At the PBEsol on r2SCAN+rVV10 geometries level, ferroelectric orthorhombic (Pca2_1) Hf0.5Zr0.5O2(111) sandwiched between short-circuited Rh(111) electrodes (6 cation planes thick, ordered alloy, fcc Rh strained to fit the film, abrupt single-domain model, polarization counted from cubic fluorite, polarized from bottom to top, with one O vacancy just under cation plane 2 from the bottom (by its place in the cubic fluorite), on a site that is threefold in the bulk, one per 45 Å², neutral cell) (remark: not checked against measurements; the defect is spread over several sites) shows a defect formation energy of the vacancy (chemical potential from O2 at 0 K, no correction applied) of 4.19 eV.